The vacancy-N pair (v$_{Se}$–N$_{Se}$) in 2H-tungsten(IV) selenide (2H polytype, at the measured lattice, charge +1, atom: Se with 3 W at 2.50 to 2.55 Å, 3.2 Å from the defect) was studied in PBEsol ΔSCF on r2SCAN geometries (remark: such values missed their lab check, which had only other elements), where its core-level Se 3d binding-energy shift (relative to the perfect crystal) equals 0.46 eV.